Computed values

formula	symmetry	system	theory	remark	substitution energy [eV]
InAl$_3$PAs$_3$	Cm, #8	$\mathrm{Sn_{In}}$, 1 out of 4	PBEsol	doubtful	0.93
SnSi3Ge4	P-43m	Ga substituting for Sn, 1 in 4	vdW-DF-cx	doubtful: it includes the strain energy of another functional's geometry	-0.23
monoclinic Li$_2$ZrO$_3$	C2/c, #15	$\mathrm{Zn_{Li}}$ (site 2 of 2), 1 out of 12	PBEsol	doubtful: it includes the strain energy of another functional's geometry	3.74
In$_3$Al$_2$P$_4$As	Cm, #8	$\mathrm{Zn_{In}}$ (site 2 of 3), 1 out of 9	PBE	doubtful: it includes the strain energy of another functional's geometry	0.54
Sc$_2$Al	P6$_3$/mmc, #194	$\mathrm{Si_{Al}}$, 1 out of 12	PBEsol	-	-0.72
cubic ZrP$_2$O$_7$	Pa$\bar{3}$, #205	$\mathrm{Cl_{O}}$ (next to 2 P), 1 out of 28	PBEsol	doubtful: it includes the strain energy of another functional's geometry	5.36
LaCu$_2$	P6/mmm, #191	$\mathrm{Na_{La}}$, 1 out of 12	PBEsol	-	1.76
ordered In$_{0.75}$Ga$_{0.25}$As	P$\bar{4}$3m, #215	$\mathrm{Pb_{Ga}}$, 1 out of 4	LDA	doubtful: it includes the strain energy of another functional's geometry	1.20
ordered AlP$_{0.25}$As$_{0.75}$	Pmm2, #25	$\mathrm{C_{P}}$, (001)-oriented, in-plane biaxial strain of -2.4%, 1 of 4 sites doped	LDA	doubtful: it includes the strain energy of another functional's geometry	2.35
fluorite-type CoSi$_2$	-	$\mathrm{Ge_{Si}}$, 1 out of 16	PET-MAD-S 1.6 (machine-learned potential)	-	0.69
epsilon-Fe2N-type W$_2$C	-	$\mathrm{F_{C}}$ (site 2 of 2), 1 out of 9	PET-MAD-S 1.6 (machine-learned potential)	-	1.62
NbMoCN	R3m, #160	$\mathrm{W_{Mo}}$, 1 out of 7	LDA	doubtful: it includes the strain energy of another functional's geometry	0.24
NbWS$_4$	-	vanadium substituting for Nb in a sheet, 1 out of 6	PET-OMat-S (machine-learned potential)	-	0.51
HfRu2IrO8	Immm	As substituting for O (next to 1 Hf and 2 Ru), 1 in 16	PBEsol	-	5.11
Si$_3$CGe$_2$	Cm, #8	$\mathrm{B_{C}}$ (site 1 of 2), 1 out of 6	r²SCAN	-	-0.91
PbGe	P3m1, #156	$\mathrm{Ag_{Pb}}$ (site 1 of 3), 1 out of 12	optB88-vdW	doubtful: it includes the strain energy of another functional's geometry	0.54
ordered Si$_{0.5}$Ge$_{0.5}$	P1, #1	$\mathrm{As_{Ge}}$ (site 6 of 6), 1 out of 24	PBEsol	doubtful: it includes the strain energy of another functional's geometry	0.39
Ta$_3$Sn	Pm$\bar{3}$n, #223	$\mathrm{Nb_{Ta}}$, 1 out of 24	PBE	-	-0.20
CdHgSeTe	R3m	Cl substituting for Se, 1 in 7	PBE	-	0.03
In$_2$GaPAs$_2$	P3m1, #156	$\mathrm{Si_{In}}$ (next to 3 As and 1 P), 1 out of 8	r²SCAN	doubtful: it includes the strain energy of another functional's geometry	1.04
ordered Ge$_{0.75}$Si$_{0.25}$	P6$_3$mc, #186	$\mathrm{P_{Ge}}$ (next to 4 Ge), 1 out of 24	PBEsol	-	0.36
ZrMoS4	P-6m2	Se substituting for S (next to 3 Mo), 1 in 16	PET-OMAD-S (machine-learned potential)	doubtful: it includes the strain energy of another functional's geometry	0.20
ordered Sb$_2$S$_{1.5}$Te$_{1.5}$	P1, #1	$\mathrm{Cl_{Te}}$ (site 3 of 3), 1 out of 9	optB88-vdW	doubtful: it includes the strain energy of another functional's geometry	-0.68
In3P2Sb	P3m1	Se substituting for Sb, 1 in 4	PET-OMat-S+D3(BJ) (machine-learned potential)	-	-1.02